{"compound": "RbNaHgF6", "space_group": "P312", "method": "GGA-PBEsol", "remark": "doubtful: a missing or small moment may come from starting with too little spin, or none; without LO-TO splitting", "highest phonon wavenumber at q = 0 (without LO–TO splitting) [1/cm]": 444}
{"compound": "Sc3AsS2Se4", "space_group": "Cm", "system": "+2.25% uniaxial strain parallel to [010]", "method": "r2SCAN+D3(BJ)", "a-axis lattice constant [Å]": 18.51, "b-axis lattice constant [Å]": 3.828, "length of lattice vector c [Å]": 6.525, "density [g/cm3]": 4.269, "avg. NN distance rNN [Å]": 2.542, "shortest center-to-vertex distance in the As coordination polyhedron [Å]": 2.411}